Computed values

crystal; space group; case; method; remark; magnetization M [μ_B/atom]
Ir2Co; -; (110) slab, film thickness ~9 Å, {100}-oriented with respect to the parent cubic axes, Fe in place of the outermost Co; PBEsol; -; 0.51
NpCl3; P6_3/m; -; TM; -; 1.00
NaCl-type NpS(001) surface; -; slab thickness = 13.5 Å; PBEsol; -; 1.98
MnPd4; I4/m; -; N12; not the ground state; 0.98
Cr2AgS4; C2/m; -; HSE03; -; 0.73
Mg4Zn2CoNiF16; P-1; -; LDA; -; 0.21
Sc2Co3Al; -; (10-10) slab, film thickness ~9 Å, plane indexed on the ordered lattice, Ir replacing the outermost Co atoms; PBEsol; -; 0.10
Fe12SiGe3; Pm-3m; -; PBEsol; -; 1.26